1. inverse perovskite Sr₃SnO, ε_[001] = +1.6%, uniaxial: GGA-PBEsol lowest zone-centre optic mode frequency (negative when imaginary) 82.08 cm⁻¹